Calculated properties

r2SCAN+rVV10 shifted to the HSE06 gap predicts that tetragonal FrEuBi (space group P4/nmm, tetragonal) has a refractive index perpendicular to the c axis at 589 nm of 2.60 and a refractive index for 589 nm light polarised parallel to the c-axis of 2.73. r2SCAN gives VCoB2 (space group Pnma) a first-neighbor distance r(B–B) of 1.79 Å, a shortest Co–B bond length of 1.95 Å and a shortest V–B bond length of 2.25 Å. r2SCAN+rVV10 gives orthorhombic argentic fluoride (space group Immm, orthorhombic) an effective electron mass in the a direction of 1.2 mₑ, a b-axis electron effective mass of 17 mₑ and a me*[001] of 28 mₑ. r2SCAN predicts that KSr3BiO6 (space group R-3c) has a r²SCAN bandgap excluding SOC of 2.22 eV. r2SCAN gives cubic Rb2CaNpO6 (space group Fm-3m, cubic) a Rb-site Vzz of 0.00 ×10²¹ V/m², a Ca-site Vzz of 0.00 ×10²¹ V/m², a Np-site Vzz of 0.00 ×10²¹ V/m², an O-site Vzz of 4.00 ×10²¹ V/m², an O quadrupolar asymmetry parameter ηQ of 0.00 and an O quadrupolar coupling constant CQ (absolute value) of 2.47 MHz. r2SCAN predicts that the 119Sn Mössbauer spectrum of Au6Sn2Sb (space group C2/m) has a chemical isomer shift of tin relative to SnO2 or CaSnO3 of 2.54 mm/s, an electric quadrupole splitting at the tin nucleus of 0.93 mm/s, a Sn-site Vzz of -10.9 ×10²¹ V/m² and a Sn quadrupolar asymmetry parameter ηQ of 0.39. HSE06 gives phosphosiderite (FePO4·2H2O) a computed E_gap of 4.07 eV. r2SCAN predicts that orthorhombic Ca5Pd (space group Pnma, orthorhombic) has a volume of 35.6 A^3/atom. r2SCAN predicts that EuB5O7F3 (space group Cmc21) has an elastic tensor component C44 of 13.4 GPa, an elastic tensor component C55 of 96.4 GPa and an elastic tensor component C66 of 12.1 GPa. r2SCAN gives orthorhombic Ti6PtGa5 (space group Immm, orthorhombic) a modulus of rigidity (G) of 70.3 GPa, a Young's modulus E of 179 GPa, a Poisson coefficient of 0.28, a ρ of 7.42 g/cc, an inverse volume compressibility of 133 GPa and an AU of 0.75. r2SCAN+rVV10 gives CBrF3 (space group P21/c) an elastic tensor component C46 of -1.9 GPa. r2SCAN predicts that tetragonal YZr8 (space group I4/mmm, tetragonal) has an absorption cross section per particle volume (C_abs/V) for a small sphere immersed in water, 400 to 700 nm of 16 μm²/μm³ and an absorption cross section per particle volume (C_abs/V) for a small sphere immersed in water, 700 to 1350 nm of 4.9 μm²/μm³. r2SCAN gives orthorhombic KCuHfF7 (space group Cmcm, orthorhombic) a c-axis hole mass mh,c of 22 mₑ. r2SCAN predicts that hexagonal Mn2CuZn6 (space group P6/mmm, hexagonal) has a ⟨V_Bader⟩(Mn) of 12.9 Å^3, a ⟨V_Bader⟩(Cu) of 13.7 Å^3 and a ⟨V_Bader⟩(Zn) of 14.2 Å^3. r2SCAN gives orthorhombic Nb2PdSn (space group Immm, orthorhombic) an average net Bader charge per Nb atom of 0.64 e, an average net Bader charge per Pd atom of -1.08 e and an average net Bader charge per Sn atom of -0.19 e. r2SCAN shifted to the HSE06 gap gives CaSb2O4 (space group P42/mbc) a refractive index perpendicular to the c axis at 589 nm of 1.98 and a refractive index for 589 nm light polarised parallel to the c-axis of 2.07. r2SCAN gives tetragonal LaCu6P2 (space group P4/mmm, tetragonal) an orbital-resolved DOS at EF for La 5d (eV⁻¹ per La atom) of 0.89, an orbital-resolved DOS at EF for La 4f (eV⁻¹ per La atom) of 0.10, an orbital-resolved DOS at EF for Cu 3d (eV⁻¹ per Cu atom) of 0.11 and an orbital-resolved DOS at EF for P 3p (eV⁻¹ per P atom) of 0.26. r2SCAN predicts that Nb5Cr4Fe (space group P4/mmm) has an electron occupation of the 4d subshell per niobium atom of 4.2, an occupied Nb 4d band center relative to the Fermi level of -2.27 eV, an electron occupation of the 3d subshell per chromium atom of 5.1, an occupied Cr 3d band center relative to the Fermi level of -1.61 eV, an electron occupation of the 3d subshell per iron atom of 6.8 and an occupied Fe 3d band center relative to the Fermi level of -2.01 eV. r2SCAN gives tetragonal Ti2Co2Au (space group P4/mbm, tetragonal) a position of the reflectivity dip of 570 nm and a reflectivity at the dip of 53 %. r2SCAN+rVV10 gives tetragonal Rb5NaO2Se (space group P4/mmm, tetragonal) a splitting of the top two valence bands of 0.00 eV. r2SCAN predicts that orthorhombic Ti5Si2Sb2 (space group Cmce, orthorhombic) has a perceptual lightness L* of 72, a CIE a* of 1, a CIE b* of 0.00 and a CIELAB chroma of 1. r2SCAN gives rhombohedral Ca2Rh3Bi (space group R-3m, rhombohedral) a formation enthalpy of -0.50 eV per atom. r2SCAN predicts that OsSi2 (space group C2/m) has an ε2^inter(0.5 eV) of 0.15, an ε2^inter(0.75 eV) of 2.4, an ε2^inter(1 eV) of 3.2, an ε2^inter(1.25 eV) of 2.6, an ε2^inter(1.5 eV) of 2.3 and an ε2^inter(2 eV) of 2.5. r2SCAN+rVV10 predicts that monoclinic Ba2AuBi2 (space group C2/m, monoclinic) has a maximum ρλ over the transport axes of 792 ×10⁻¹⁶ Ω m².